DFT results

| crystal | symmetry | case | functional | remark | calculated minimum direct energy gap [eV] |
|---|---|---|---|---|---|
| trigonal Al2NP | P3m1 | (0001) biaxial strain, ε = -1% | r2SCAN+D3(BJ) | doubtful: the gap is so narrow that the bands may be crossed or inverted | 0.131 |
| tetragonal K2MgCdAs2 | P-4m2 | - | HSE | - | 1.308 |